DFT results

When a neutral V_As center (next to 3 Ga and 1 In) in In4Ga2P3As3 in Cm, monoclinic (supercell size: 36 atoms, reference: pure elements) is calculated with PET-OMat-S (machine-learned potential), the defect formation energy is 2.44 eV.
When a neutral Si vacancy in willemite-II Si3N4 in I-43d (28-atom cell, N-rich) is calculated with PET-OMat-S+D3(BJ) (machine-learned potential), the defect formation energy is 7.74 eV.
When a neutral S_Cu center in sulvanite Cu3TaS4 (supercell size: 32 atoms, reference: pure elements) is calculated with PET-OMat-S (machine-learned potential), the defect formation energy is 1.38 eV.
We ran optB88-vdW on a neutral V_Se center (site 3 of 3) in ordered Cd0.5Zn0.5S0.25Se0.75 in Pm, monoclinic (supercell size: 32 atoms, reference: pure elements) (remark: doubtful: it includes the strain energy of another functional's geometry) and found that its defect formation energy is 2.86 eV.
When a neutral Mo_Te center (site 4 of 4) in Mo3ReTe8 in Pmm2, orthorhombic (supercell size: 24 atoms, reference: pure elements) is calculated with rVV10, the defect formation energy is 3.89 eV.
We ran PET-OMAD-S (machine-learned potential) on a neutral Te_Hg center in ordered Cd0.5Hg0.5Te in P-4m2, tetragonal (supercell size: 32 atoms, reference: pure elements) and found that its defect formation energy is 1.66 eV.
When a neutral Ge_Si center (site 2 of 7) in ordered Ge0.3Si0.7 in R3m, rhombohedral (Si-rich environment, 40 atoms per supercell) is calculated with PET-MAD-S 1.6 (machine-learned potential), the defect formation energy is -0.03 eV.
We ran PBE+D3(BJ) on a neutral Se_Mo center in ordered W0.5Mo0.5Se2 in P-3m1, trigonal (supercell size: 36 atoms, reference: pure elements) and found that its defect formation energy is 4.89 eV.
When a neutral Mg_Al center in MgIrAl2 in Fm-3m, cubic (supercell size: 32 atoms, reference: pure elements) is calculated with GGA-PBE, the defect formation energy is 0.38 eV.
When a neutral Li_i center in ordered InAl0.5Ga0.5S3 in R3, rhombohedral (supercell size: 30 atoms, reference: pure elements) is calculated with GGA-PBEsol (remark: doubtful), the defect formation energy is -0.91 eV.
When a neutral P vacancy in zinc-blende AlP in F-43m (54-atom cell, Al-rich) is calculated with DFT-LDA, the defect formation energy is 3.01 eV.
When a neutral V_Ru center in RuPd4AlI2 in I4/mmm, tetragonal (supercell size: 32 atoms, reference: pure elements) is calculated with GGA-PBE (remark: doubtful: it includes the strain energy of another functional's geometry), the defect formation energy is 0.39 eV.